Computed values

1. B2 AuY: r²SCAN Tc (μ* = 0.10) 1.3 K, Tc (μ* = 0.16) 0.57 K